Simulation summary

## freestanding Hf0.5Zr0.5O2 membrane with (010) faces and 6 cation layers, derived from the polar oIII polymorph (Pca2_1), bare slab strained biaxially to -3%, with c as the polar axis and Hf planes alternating with Zr planes
one-shot HSE06 on r2SCAN+rVV10 orbitals and geometries results
remark: not checked against measurements; the k-mesh can miss a band edge
average ionization potential of the two surfaces: 8.41 eV
electron affinity χ (two-surface average): 3.09 eV
computed VBM–CBM gap (counting any surface states): 5.33 eV